crystal & space group & case & theory & E$_{form}$ [eV] \\
\hline
Ba$_{2}$Si$_{2}$Se & C2/c & neutral selenium vacancy (V$_{Se}$), in the selenium-rich limit & r2SCAN & 4.78 \\
ZnThAsN & R$\bar{3}$m & neutral nitrogen vacancy (V$_{N}$), in the nitrogen-rich limit & r2SCAN & 3.79 \\
HfMnN & P2$_{1}$/m & neutral nitrogen vacancy (V$_{N}$), in the nitrogen-rich limit & r2SCAN & 3.75 \\
scheelite-type ZrGeO$_{4}$ & - & neutral oxygen vacancy (V$_{O}$), in the oxygen-rich limit & r2SCAN & 4.40 \\
CoLi$_{3}$N$_{2}$ & Ibam & neutral nitrogen vacancy (V$_{N}$), in the nitrogen-rich limit & r2SCAN & 1.48 \\
Al$_{4}$NiFe$_{2}$Mn & R$\bar{3}$m & neutral manganese vacancy (V$_{Mn}$), in the manganese-rich limit & r2SCAN & 0.58 \\
2H β-GaSe & - & neutral selenium vacancy (V$_{Se}$), in the selenium-rich limit & r2SCAN+D4 & 3.23 \\
cubic perovskite SrCrO3 & Pm-3m & neutral O vacancy, O-rich & r2SCAN & 2.26 \\
RuCoTa$_{2}$ & Fm$\bar{3}$m & neutral cobalt vacancy (V$_{Co}$), in the cobalt-rich limit & r2SCAN & 0.24 \\
Mo$_{3}$Ga$_{2}$O$_{12}$ & Pbcn & neutral oxygen vacancy (V$_{O}$), in the oxygen-rich limit & r2SCAN & 4.80 \\
AlVFe$_{2}$ & R3m & neutral iron vacancy (Vac$_{Fe}$), in the iron-rich limit & r2SCAN & 1.50 \\
Be7C2N2 & Fd-3m & neutral N vacancy, N-rich & r2SCAN & 5.63 \\
Nb10C7 & C2/m & neutral C vacancy, C-rich & r2SCAN & 1.54 \\
Ti$_{3}$MnN$_{4}$ & P4/mmm & neutral nitrogen vacancy (V$_{N}$), in the nitrogen-rich limit & r2SCAN & 1.64 \\
Ir$_{4}$Ag$_{3}$O$_{14}$ & R$\bar{3}$m & neutral oxygen vacancy (V$_{O}$), in the oxygen-rich limit & r2SCAN & 0.94 \\
Th$_{2}$Al$_{16}$Cu$_{12}$TlNaO$_{48}$ & Cmmm & neutral oxygen vacancy (V$_{O}$), in the oxygen-rich limit & r2SCAN & 2.42 \\
Au$_{2}$CuLa$_{4}$As$_{8}$ & C2 & neutral lanthanum vacancy (V$_{La}$), in the lanthanum-rich limit & r2SCAN & 4.78 \\
Ir$_{2}$FeLi & Fm$\bar{3}$m & neutral iron vacancy (V$_{Fe}$), in the iron-rich limit & r2SCAN & 3.02 \\
FeNdO$_{3}$ perovskite & - & neutral oxygen vacancy (V$_{O}$), in the oxygen-rich limit & r2SCAN+U & 4.99 \\
NaCa2SmS4 & Cmmm & neutral S vacancy, S-rich & r2SCAN & 5.23 \\
AlSc$_{2}$N & C2/c & neutral nitrogen vacancy (V$_{N}$), in the nitrogen-rich limit & r2SCAN & 4.86 \\
ordered In$_{0.75}$Ga$_{1.25}$O$_{3}$ & Ia$\bar{3}$d & neutral gallium vacancy (V$_{Ga}$), in the gallium-rich limit & r2SCAN & 8.10 \\
CuGeSi$_{3}$As$_{3}$ & Pmn2$_{1}$ & neutral copper vacancy (V$_{Cu}$), in the copper-rich limit & r2SCAN & 0.88 \\
In$_{4}$Rh$_{5}$Mg & C2/m & neutral indium vacancy (V$_{In}$), in the indium-rich limit & r2SCAN & 2.71 \\
Li16Zn8Al16Se37S2 & P1 & neutral Zn vacancy, Zn-rich & r2SCAN+rVV10 & 0.13 \\
Ca$_{4}$GeTe$_{2}$ & I$\bar{4}$2d & neutral tellurium vacancy (V$_{Te}$), in the tellurium-rich limit & r2SCAN+rVV10 & 4.31 \\
HfPdBa$_{2}$O$_{6}$ & Fm$\bar{3}$m & neutral oxygen vacancy (V$_{O}$), in the oxygen-rich limit & r2SCAN+rVV10 & 2.90 \\
HfScN$_{2}$ & I4$_{1}$/amd & neutral nitrogen vacancy (V$_{N}$), in the nitrogen-rich limit & r2SCAN & 4.38 \\
Cu2W4O11Te2 & Immm & neutral O vacancy, O-rich & r2SCAN & 3.68 \\
Zr$_{3}$GeO$_{8}$ & Fmm2 & neutral oxygen vacancy (V$_{O}$), in the oxygen-rich limit & r2SCAN & 5.43 \\
3R-ScAgO$_{2}$ & - & neutral oxygen vacancy (V$_{O}$), in the oxygen-rich limit & HSE06 & 4.43 \\
Ba$_{9}$Sb$_{2}$Te$_{6}$ & P$\bar{3}$1m & neutral tellurium vacancy (V$_{Te}$), in the tellurium-rich limit & r2SCAN+rVV10 & 4.15 \\